Simulation summary

(Li, Ti)-codoped w-GaN with Li on 8.33% and Ti on 16.7% of cation sites, zero pressure, one Ga36Ti8Li4N48 SQS | DFT-LDA (remark: the same calculation in r2SCAN+rVV10 missed its lab check) | optical permittivity perpendicular to c 6.33 | optical permittivity along c 6.56
anatase TiO2 in I41/amd, Cr on Ti's site, charge 0, spin 1, about C2v symmetry, nucleus: O with 3 Ti at 1.93 to 1.98 Å, 3.8 Å from the atom with the most spin, mean of 4 alike | PBEsol on HSE06 geometries | isotropic ¹⁷O hyperfine coupling a 0.27 MHz | axial ¹⁷O hyperfine coupling b (A∥ = a + 2b) 0.25 MHz | quadrupole coupling eQVzz/h of ¹⁷O -0.89 MHz | net spin on the atom (in its Voronoi cell) -0.003 electrons
one Fe atom on free-standing graphene with a six-atom hole (one ring) whose 6 rim atoms each carry one H | rev-vdW-DF2 on r2SCAN+rVV10 geometries (remark: not checked against measurements; the top is a crossing of two electronic states; assumes that the spin changes freely) | barrier to pass through the sheet from where it lands 0.70 eV
Se-doped GaAlAs2 (P-4m2, 1.56% of As sites substituted, 3.4×10²⁰ cm⁻³), ordered alloy, periodic array of neutral dopants, at the undoped r2SCAN lattice, site symmetry mm2 | DFT (r2SCAN) (remark: not checked against measurements) | mean nearest-neighbor distance of Se 2.558 Å | shortest nearest-neighbor distance of Se 2.512 Å | longest nearest-neighbor distance of Se 2.604 Å | displacement of Se from the lattice site 0.00 Å | mean nearest-neighbor distance of the replaced atom in the undoped host 2.457 Å
bilayer of GaSe-type Ga2SeTe (Se-Ga-Ga-Te from the bottom) on ZrSe2 in AbC CaaC stacking, stacking notation starts at the bottom, capitals mark anions, common in-plane lattice imposed on the layers | rev-vdW-DF2 (remark: not checked against measurements; rough, as the gap is nearly or fully closed; sensitive to the choice of valence shells) | energy relative to AbC AbbA stacking 86.90 meV per unit cell | interlayer spacing between the facing atomic planes 3.722 Å
Hf substituting for one Si atom at a depth of 5.0 Å in Si/Ti-terminated TiSi(210), a > c > b | rev-vdW-DF2 (remark: this method missed its lab check on pure metals) | substitution energy (Hf taken from solid Hf, Si returned to solid Si) 3.39 eV
P63mc AlN containing 1.3×10²¹ cm⁻³ of Ge_Al substitutional defects (2.78% of Al sites), without spin-orbit coupling, periodic arrangement of neutral dopant atoms, undoped bulk r2SCAN cell dimensions | TASK on r2SCAN geometries (remark: not checked against measurements) | calculated mean energy of the majority-spin Ge s level in the gap (above the valence band edge) 4.20 eV | calculated bottom of the majority-spin Ge s level in the gap (above the valence band edge) 4.05 eV | calculated top of the majority-spin Ge s level in the gap (above the valence band edge) 4.28 eV | filling of the majority-spin Ge s level in the gap 100 % | share on Ge of the majority-spin Ge s level in the gap 36 %
clean rutile SnO2(110) slab, ordered monolayer of the phosphonic acid C6H7O3P (R-PO(OH)2 → RPO3H* + H*, R = phenyl, H* on a surface anion), packing density 4.66 molecules/nm², 2 per supercell | optB88-vdW on rev-vdW-DF2 geometries (remark: this kind of calculation missed its lab check; sensitive to the slab's thickness; such changes were mostly too negative; not every molecule is bonded to the surface; protons moved, so the layer isn't quite the equation's product) | change in work function on coating (the step in the vacuum level, with no band bending) -2.41 eV
HZO in No. 7, Rh atom occupying a Hf lattice site, μ_tot(q = -3) = 0 μB, μ_tot(q = -4) = 1 μB, q = -3 in a metastable atomic configuration | HISS (remark: it has rearranged away from the named sites; a lower electronic state was found; one charge is never the lowest (negative U); such values missed their lab check) | relaxation energy (charge -3, from the geometry of charge -4) 1.61 eV | Huang Rhys factor (charge -3, from the geometry of charge -4) 46 | effective phonon energy (charge -3, along the -3/-4 configuration coordinate) 31 meV | relaxation energy (charge -4, from the geometry of charge -3) 1.59 eV | Huang Rhys factor (charge -4, from the geometry of charge -3) 59 | effective phonon energy (charge -4, along the -3/-4 configuration coordinate) 24 meV
wurtzite aluminum nitride, Sb atom occupying a N lattice site, charge +3, spin 3/2, about C3v symmetry, nucleus: Al with 4 N at 1.85 to 1.91 Å, 4.93 Å from the atom with the most spin, mean of 6 alike | PBEsol on HSE06 geometries (remark: the ground state is unsure; the isotropic part lacks core polarization) | isotropic ²⁷Al hyperfine coupling a 2.71 MHz | axial ²⁷Al hyperfine coupling b (A∥ = a + 2b) 0.75 MHz
Si(111), with one OH on each top Si atom, ordered monolayer of the aminosilane C8H21NSi (O-H* + R-SiMe2(NMe2) → O-SiMe2R* + HNMe2, R = butyl), packing density 2.61 molecules/nm², 1 per supercell | r2SCAN+rVV10 on rev-vdW-DF2 geometries (remark: not checked against measurements) | reaction energy per molecule (from the uncoated surface and the gas, negative if favourable) -1.07 eV
La2O3 in the amorphous state, reaction La-O + H2 → La-H + H-O of one molecule with one La-O bond, at one representative 2.86 Å La–O bond, attacked La coordinated by 8 O, leaving O by 4 La at 92°, 93° and 159° to that bond | rev-vdW-DF2 on r2SCAN+rVV10 geometries (remark: the same calculation in r2SCAN+rVV10 missed its lab check on reaction energies; a learned potential made the glass; other bonds change too; the search is unsure in glasses with a metal; the molecule falls apart with no barrier) | reaction energy (from the free gas and the empty glass, negative if favourable) 0.56 eV
planar-constrained hexagonal h-GaN with 12.5% of the cations replaced by Sr and 12.5% by Zr, zero pressure, one Ga36Sr6Zr6N48 SQS | DFT-LDA (remark: not checked against measurements) | lattice constant a 3.456 Å | lattice constant c 4.709 Å
In-Zn-O in the amorphous phase (In:Zn at. ratio 1:3), Zn atom (bonded to 4 O; 3.10 Å from the defect) at two interstitial H from a split H2 (charge 0; as one H on metal and a hydroxyl; the metals nearest to either H are Zn at 1.6 Å, Zn at 1.7 Å, Zn at 2.5 Å, Zn at 2.5 Å and In at 2.7 Å) | DFT (r2SCAN) (remark: such values missed their lab check; a learned potential made the glass; includes a lasting rearrangement of the glass) | quadrupole coupling C_Q of ⁶⁷Zn 16.0 MHz | field-gradient asymmetry η 0.24
Ge (Fd-3m) with Mg on 1.56% of the Ge sites (6.8×10²⁰ cm⁻³), periodic array of neutral dopants, at the undoped r2SCAN lattice, no spin-orbit coupling, conduction band edge taken at L | TASK on r2SCAN geometries (remark: not checked against measurements) | Fermi level below the valence band edge (undoped host with as many holes in jellium) 0.539 eV
H_i near a-SiO2 on β-Ga2O3(010), 0.6 Å inside a-SiO2 from interface 2, coordinated by 1 O (q = +1) or 1 Ga (q = -1) | TASK (remark: one site in one model; the same calculation in HSE06 missed its lab check) | transition level above valence band of β-Ga2O3 (+1/-1) 3.22 eV
β-Si3N4(0001) with 6.0 NH2 and 6.0 NH per nm², band of the Si-N stretch of NH bonded to Hf and Si (one mode per cell) at the reacting site after the step N-Hf(NH2)(NEtMe)2* + NH3 → N-Hf(NH2)2(NEtMe)* + HNEtMe (earlier: Hf(NEtMe)4 binds at N-H and loses NEtMe as HNEtMe, then NH3 replaces the grafted group's NEtMe with NH2, releasing HNEtMe), 1.5 nm² cell | r2SCAN+rVV10 (remark: not checked against measurements; the product may have lower forms) | infrared intensity (per cell, field normal to the surface) 71 km/mol
initially bare CoSi2(111), ending in a Si-Co-Si trilayer, after adsorbing 12.8 Br per nm², 1.10 nm² cell | RPBE//r2SCAN+rVV10 (remark: a rebuilt layer, which a real surface needn't reach) | work function 4.80 eV | change in work function from the unmodified surface -0.25 eV
shorted thin-film capacitor of wurtzite-structured Al0.67Sc0.33N(0001) with Ti-terminated TiN(111) as top and bottom electrodes, 8 cation planes thick, zigzag ordering of the rarer cation, rock-salt TiN electrode strained to the film, abrupt single-domain, Ta substituted for all metal of the first electrode plane at the top interface, P oriented away from the top interface | RPBE on r2SCAN+rVV10 geometries (remark: not checked against measurements; the electrode is strained by up to 5.6%; an electrode reconstructed) | shift of the top interface's electron barrier from the unmodified interface's -0.04 eV
zinc telluride in No. 216, Mo atom occupying a Zn lattice site | G₀W₀@r2SCAN + r2SCAN+rVV10 relaxation energies (remark: spin-orbit coupling matters here, and is left out; less sure for a partly filled d or f shell; a charge may not be stable; not converged with the cell's size; not checked against measurements) | transition level above valence band (-1/-2) 2.48 eV
silicon carbodiimide nitride in No. 41, Nb atom occupying a C lattice site | r2SCAN with HSE06 band edges (remark: a charge may not be stable; this method missed its lab check on levels) | zero phonon line (hole capture at charge 0) 3.23 eV | relaxation energy (hole capture at charge 0) 1.71 eV | mean phonon energy (hole capture at charge 0) 84 meV | lower bound on the Huang Rhys factor (hole capture at charge 0) 20.2 | classical barrier to nonradiative capture (hole capture at charge 0) 0.34 eV | emission width at 300 K (hole capture at charge 0) 0.93 eV
vanadium disilicide in No. 180, migration of the P interstitial, via kick-out of Si by P, along the fastest direction [001], p(P2) = 1 bar, assuming a dilute solution and no compound formation | r2SCAN + harmonic transition-state theory (remark: not checked against measurements; one saddle of the network is mostly a move of host atoms, with an assumed prefactor; a lower path may have been missed) | log10 of the permeability in atoms/(m s) (100 °C) -44.3 | log10 of the permeability in atoms/(m s) (400 °C) -16.7 | log10 of the permeability in atoms/(m s) (800 °C) -3.9
substitutional Ga on an Hf site near the amorphous HfO2/amorphous InGaZnO4 interface, 2.0 Å into the amorphous HfO2 from interface 2, at a site bonded to 6 O, Fermi level at the VBM of amorphous InGaZnO4, against α-Ga and hcp Hf | hybrid DFT (HSE06) (remark: one site in one model; a hybrid's energy for a metal is a doubtful reference; not checked against measurements) | formation energy (charge 0) 7.35 eV | formation energy (charge -1) 8.35 eV
Ga-doped polar orthorhombic ZrO2 (Pca2₁) with Ga on 6.25% of cation sites and charge-compensating vacancies on 1.56% of O sites, (111) epitaxial film, 0% biaxial strain, alloy modeled by one Zr30Ga2O63 SQS, polarization reversal of 32 formula units along the lowest path found without constraints | r2SCAN+rVV10 (remark: not checked against measurements) | switching barrier 23.4 meV per formula unit
zirconium silicate in No. 141, Rh atom occupying a Zr lattice site | DD-RSH-CAM | distance from the Rh atom to its nearest neighbour, O (charge -2) 2.16 Å | displacement of the Rh atom from the lattice site (charge -2) 0.16 Å | distance from the Rh atom to its nearest neighbour, O (charge -3) 2.26 Å | displacement of the Rh atom from the lattice site (charge -3) 0.34 Å
hexagonal gallium nitride, Mn atom occupying a Ga lattice site, charge +1, spin 3/2, about Cs symmetry, nucleus: Ga with 4 N at 1.93 to 1.95 Å, 3.23 Å from the atom with the most spin, mean of 2 alike | hybrid DFT (HSE06) (remark: the isotropic part lacks core polarization) | principal ⁶⁹Ga hyperfine value (smallest in size) 18.1 MHz | principal ⁶⁹Ga hyperfine value (middle in size) 19.1 MHz | principal ⁶⁹Ga hyperfine value (largest in size) 23.6 MHz
GeSe2 in the amorphous state, one H2 molecule, guest in the most stable position of one cell, its centre 3.15 Å from the nearest atom of the empty glass, nearest guest–host pair H–Se at 3.05 Å | PBE0-D3(BJ) on r2SCAN+rVV10 geometries (remark: not checked against measurements; a learned potential made the glass) | solution energy (from the free gas, negative if bound) -0.14 eV
reaction HF* → F* + H* on Al/Cu-terminated θ-CuAl2(101) | rev-vdW-DF2 | F-H distance in the transition state (breaking bond) 1.13 Å | magnitude of the transition state's imaginary frequency (rigid slab) 421 cm-1 | net Bader charge on the adsorbate in the transition state -0.43 e | zero-point correction to the forward barrier -0.13 eV
In2O3 in the amorphous state, In atom (bonded to 5 O and 1 H; to 6 O without the defect; 2.40 Å from the defect) at interstitial H (charge -1; as H on metal; nearest metals In at 2.1 Å, In at 2.2 Å, In at 2.4 Å, In at 2.5 Å and In at 3.2 Å) | HSE06 on r2SCAN geometries (remark: such values missed their lab check, which had only other elements; a learned potential made the glass; usually not the lowest form at this charge; includes a lasting rearrangement of the glass) | quadrupole coupling C_Q of ¹¹⁵In 151 MHz
zirconium disilicide in No. 63, Sc atom occupying a Zr lattice site | DFT (r2SCAN) | Bader charge of Sc 1.46 e | magnetic moment of Sc 0 μB | relaxation volume -0.2 Å³ | shortest Sc-Si distance 2.71 Å
amorphous InGaZnO4 with 6.9 OH per nm², surface O atom (bonded to Ga, and to Si of the adsorbate; 0.9 Å below the adsorbate-free surface's top heavy atom) beside the adsorbed product of the step O-Si(OEt)3* + H2O → O-Si(OH)(OEt)2* + EtOH (earlier: Si(OEt)4 binds at O-H and loses OEt as EtOH), coverage 0.86 per nm² | PBEsol ΔSCF on r2SCAN+rVV10 geometries (remark: its lab check passed, but had no case like this; one small patch, and a learned potential made the glass; the surface is metastable, as it has a lower form; the product may have lower forms) | core-level O 1s binding energy (from the vacuum level of the adsorbate-free surface, calibrated to one measured line) 535.40 eV | core-level O 1s binding-energy shift (relative to the substrate's own line) 0.76 eV
In-Ga-O in the amorphous phase (In:Ga at. ratio 1:5), In atom (bonded to 6 O; 3.48 Å from the defect) at interstitial H (charge +1; as a hydroxyl; nearest metals Ga at 2.4 Å, Ga at 2.5 Å, Ga at 2.7 Å, Ga at 2.7 Å and In at 3.5 Å) | LAK on r2SCAN geometries (remark: such values missed their lab check, which had only other elements; a learned potential made the glass; includes a lasting rearrangement of the glass) | quadrupole coupling C_Q of ¹¹⁵In -174 MHz